Calculated properties

## zincblende GaAs, vacancy–N complex (Vac_{Ga}–N_{As}), charge -3, C3v symmetry, local vibrational mode: the 2nd highest of 2
r2SCAN results
isotope shift of the harmonic wavenumber (¹⁵N in place of ¹⁴N at the defect's N): -3.7 cm-1